Calculated properties

PET-OMat-S (machine-learned potential) gives MgRh4ZnGa2 (No. 123) (P4/mmm order with 33% unlike pairs) a ΔE relative to the P4/mmm ordered structure (100% unlike pairs) of 13.55 meV per atom.
OFR2 gives MgMnRu4Ga2 (No. 71) (remark: doubtful: it includes the strain energy of another functional's geometry) a ΔE relative to the P4/mmm ordered structure (100% unlike pairs) of -1.372 meV per atom.
WC predicts that MgTiRh4Zn2 (No. 119) (remark: doubtful: it includes the strain energy of another functional's geometry) has a ΔE relative to the P4/mmm ordered structure (100% unlike pairs) of 15.09 meV per atom.
PET-OMat-S (machine-learned potential) gives Ti2Co4GaAl (No. 123) (P4/mmm order with 67% unlike pairs) a ΔE relative to the P4/mmm ordered structure (100% unlike pairs) of 84.21 meV per atom.
optB88-vdW gives TiNi4Zn2Ge (No. 71) (remark: doubtful: it includes the strain energy of another functional's geometry) a ΔE relative to the P4/mmm ordered structure (100% unlike pairs) of -13.84 meV per atom.
hybrid DFT (HSE06) gives Sr4CuAuAs2 (No. 123) (P4/mmm order with 33% unlike pairs) (remark: doubtful: it includes the strain energy of another functional's geometry) a ΔE relative to the P4/mmm ordered structure (100% unlike pairs) of 114.5 meV per atom.
PET-MAD-S 1.6 (machine-learned potential) gives Rh4CuZnGa2 (P4/mmm) (P4/mmm order with 67% unlike pairs) a ΔE relative to the P4/mmm ordered structure (100% unlike pairs) of 30.62 meV per atom.
PET-OMat-S (machine-learned potential) predicts that HfTiIr4Zn2 (No. 123) (P4/mmm order with 33% unlike pairs) has a ΔE relative to the P4/mmm ordered structure (100% unlike pairs) of 20.94 meV per atom.
PET-OMat-S (machine-learned potential) predicts that Nb2Co4AlGa (P4/mmm) (P4/mmm order with 33% unlike pairs) has a ΔE relative to the P4/mmm ordered structure (100% unlike pairs) of 85.15 meV per atom.
hybrid DFT (HSE06) gives Ru2CoNiAl4 (Immm) (remark: doubtful: it includes the strain energy of another functional's geometry) a ΔE relative to the P4/mmm ordered structure (100% unlike pairs) of 7.134 meV per atom.